MS2 run on F8SnTi [Cmmm] (remark: doubtful: it includes the strain energy of another functional's geometry) finished: energy of mixing from SnF4 and TiF4 in the I4/mmm structure = 0.797 meV/atom